Computed values

indium arsenide (InAs), Si_i defect | DD-RSH-CAM + a hydrogenic model with r²SCAN's band mass (remark: a lower state may be missing; spin-orbit coupling matters here, and is left out; this method missed its lab check) | transition level above valence band (+2/+1) 0.52 eV | transition level below conduction band (+2/+1) 0.01 eV | transition level above valence band (+1/0) 0.53 eV | transition level below conduction band (+1/0) 0.00 eV
cubic SrTiO3 (Pm-3m), Ta_Ti defect | HSE06 + a hydrogenic model with r²SCAN's band mass (remark: spin-orbit coupling matters here, and is left out; less sure for a partly filled d or f shell; the host's gap is unsure; this method missed its lab check) | transition level above valence band (+1/0) 3.33 eV | transition level below conduction band (+1/0) 0.00 eV
O interstitial in amorphous In-Ga-Zn-O (In:Ga:Zn = 1:1:4), at a site where it rests at charge 0 as a peroxide ion, with O bonded to Zn at 2.00 Å, In at 2.23 Å, and O bonded to Zn at 1.97 Å, Zn at 1.98 Å | r2SCAN (remark: a learned potential made the glass; not checked against measurements, and a related check on crystals missed; one site in one model; includes a lasting rearrangement of the glass) | transition level above valence band (0/-2) 0.44 eV
wurtzite GaN (P63mc), B on Ga's site next to B on Ga's site, in its lowest form at each charge | DD-r²SCAN (remark: the pair may not be bound; its two charges lie on unlike sites or axes; not checked against measurements) | transition level above valence band (+1/0) 1.20 eV | pressure coefficient of the transition level's height above the valence band (+1/0) -43 meV/GPa | pressure coefficient of the transition level's depth below the conduction band (+1/0) 81 meV/GPa
Ru substituting for S in free-standing monolayer 2H-MoS2 | r²SCAN+rVV10+SOC (remark: such values missed their lab check) | transition level above valence band (+1/0) 0.19 eV | transition level below conduction band (+1/0) 1.54 eV | transition level relative to the vacuum level (+1/0) -5.93 eV | transition level above valence band (0/-1) 1.82 eV | transition level below conduction band (0/-1) -0.09 eV | transition level relative to the vacuum level (0/-1) -4.30 eV
monoclinic HfO2, Co_i defect, net spin 2 μB at charge +3 and 1 μB at charge +2 | r2SCAN (remark: this method missed its lab check) | transition level above valence band (+3/+2) 0.56 eV | transition level below conduction band (+3/+2) 4.02 eV
aluminum nitride (AlN), P_N defect, in its lowest form at each charge | DD-r²SCAN (remark: not checked against measurements) | transition level above valence band (+1/0) 1.44 eV | pressure coefficient of the transition level's height above the valence band (+1/0) 7 meV/GPa | pressure coefficient of the transition level's depth below the conduction band (+1/0) 37 meV/GPa
vacancy of Pt beside a vacancy of Se in free-standing monolayer 1T-PtSe2 | dielectric-dependent range-separated hybrid r²SCAN (remark: such values missed their lab check) | transition level above valence band (+1/0) 0.64 eV | transition level below conduction band (+1/0) 1.84 eV | transition level relative to the vacuum level (+1/0) -5.80 eV | transition level above valence band (0/-1) 1.79 eV | transition level below conduction band (0/-1) 0.68 eV | transition level relative to the vacuum level (0/-1) -4.65 eV
cubic Sc2O3, B_i defect | r²SCAN with HSE06 band edges (remark: a lower state may be missing; a charge may not be stable; the host's gap may be too narrow) | transition level above valence band (+1/0) 4.39 eV | transition level below conduction band (+1/0) 1.30 eV | transition level above valence band (0/-1) 4.61 eV | transition level below conduction band (0/-1) 1.08 eV
V_Ga in free-standing monolayer GaSe | r²SCAN+rVV10+SOC (remark: such values missed their lab check) | transition level above valence band (-1/-2) 2.89 eV | transition level below conduction band (-1/-2) -0.32 eV | transition level relative to the vacuum level (-1/-2) -3.17 eV
rutile TiO2 (P42/mnm), Ba_Ti defect | DD-RSH-CAM | transition level above valence band (0/-2) 1.69 eV | transition level below conduction band (0/-2) 2.38 eV
molybdenum atom replacing zirconium in a free-standing 1T-ZrS2 monolayer | r²SCAN+rVV10 (remark: such values missed their lab check) | transition level above valence band (0/-1) 0.82 eV | transition level below conduction band (0/-1) 0.72 eV | transition level relative to the vacuum level (0/-1) -5.98 eV
N dopant at the O site of amorphous Ga-Zn-O with cation ratio Ga:Zn = 1:5, mean over sites | r2SCAN (remark: a learned potential made the glass; not checked against measurements, and a related check on crystals missed) | transition level above valence band (+1/-1) 0.49 eV
tetragonal PbTiO3, Si_i defect | DD-RSH-CAM (remark: a lower state may be missing; this method missed its lab check) | transition level above valence band (+4/+3) 2.53 eV | transition level below conduction band (+4/+3) 1.35 eV
rutile SnO2, F_i defect | HSE06 (remark: a lower state may be missing; the guest may have taken a host atom's site; the host's gap may be too narrow; this method missed its lab check) | transition level above valence band (+1/-1) 2.07 eV | transition level below conduction band (+1/-1) 0.79 eV
single Pb impurity atom in fluorosilicate glass (FSG) (SiOF) with 7% F, mean over cells' lowest sites | PBEsol on r²SCAN geometries (remark: not checked against measurements; the glass is a bond-switching model) | transition level above valence band (+2/+1) 2.34 eV | transition level above valence band (+1/0) 4.10 eV